Computed values

Formula & Case & Functional & Remark & Result \\
\hline
α-cristobalite SiO₂(101) slab with 4.9 single Si–OH groups per square nanometer of surface & reaction O-Si(OEt)3* + NH2 → O-Si(OEt)2(OCHMe)* + NH3 (hydrogen abstraction by a radical; following O-H* + Si(OEt)4 → O-Si(OEt)3* + EtOH; the grafted Si is bonded to one O of the surface), 1.63 nm² supercell & HSE06-D3(BJ)//r2SCAN+rVV10 with a CCSD(T) cluster correction & not checked against measurements; depends by tenths of an eV on whether the radical is hydrogen-bonded; depends on whether the radical takes a hydrogen bond & barrier height ΔE‡ referenced to the adsorbed reactant state 0.49 eV; E_TS relative to the separated reactants 0.35 eV; backward activation energy from the adsorbed product complex 0.97 eV; overall ΔE‡ including the desorption step (greatest rise from any state to any that follows it) 0.49 eV \\
Ge(111) with one H on each top Ge atom & etch step I2(g) → I (on its neighbour I) + I (on the site's own Ge), with the surface's Ge-I parted (the first reaction of I2 near the Ge-Ge back bond of (*Ge)GeI3; once the site has reacted with 2 HI), 1.25 nm² surface cell & HSE06-D3(BJ)//r2SCAN+rVV10 & r2SCAN+rVV10 missed its lab check on barriers; another bond may react more easily & intrinsic barrier from the adsorbed state 1.04 eV; TS energy relative to separated reactants 0.21 eV; activation barrier in the reverse direction 1.00 eV \\
Si(110), with one H on each top Si atom & etch step (*Si)(*SiH)2SiI + HI(g) → (*Si)(*SiH)SiI2 + *SiH2 (HI breaking the Si-Si chain bond), 1.25 nm² cell & HSE06-D3(BJ)//r2SCAN+rVV10 with a CCSD(T) cluster correction & r2SCAN+rVV10 missed its lab check on barriers; no saddle was found & ΔE‡ relative to the adsorbed reactants 2.06 eV \\
β-Si₃N₄(0001) (NH₂: 6.0 nm⁻², NH: 6.0 nm⁻²) & etch step (*N)2(*NH)Sn(NH2) + HF(g) + H2O(g) → (*N)2(*NH)SnF + H2O(g) + NH3(g) (HF replacing NH2, with H2O as the proton's relay; Sn in place of the reacting Si atom), 1.50 nm² surface cell & HSE06-D3(BJ)//r2SCAN+rVV10 & r2SCAN+rVV10 missed its lab check on barriers; a proton is already shared or passed in the adsorbed state & ΔE‡ relative to the adsorbed reactants 0.42 eV \\
hydroxylated α-Al2O3(0001), with 15.3 bridging OH per nm² & etch step *Al + *OH + HF(g) + HF(g) → *Al-F + HF(g) + H2O(g) (HF turning OH into H2O, with a second HF as the proton's relay), 1.37 nm² cell & RPBE//r2SCAN+rVV10 & not checked against measurements; a barrierless path may exist; a higher saddle may lie on the way; a lower path may exist; a surface atom is also pulled from its site; the saddle covers only a later part of the step & intrinsic barrier from the adsorbed state 1.80 eV; TS energy relative to separated reactants 0.81 eV \\
otherwise clean 2×1-reconstructed Si(001) with one C atom at the closest like top site that shares no bond with the site & reaction SiH3* → SiH2* + H* (decomposition of an adsorbed fragment; the group's H moves to a surface Si atom that is three or more bonds from its site) at the two atoms of one dimer (Si-SiH3 and Si-H), 2.36 nm² surface cell & RPBE//r2SCAN+rVV10 & r2SCAN+rVV10 missed its lab check on barriers; a bare dimer is flat rather than buckled in some state; a lower path may exist; a spin crossing wasn't calculated; a structure isn't fully relaxed; its electronic state is in doubt & reaction barrier 1.15 eV; ΔE‡_rev 0.40 eV \\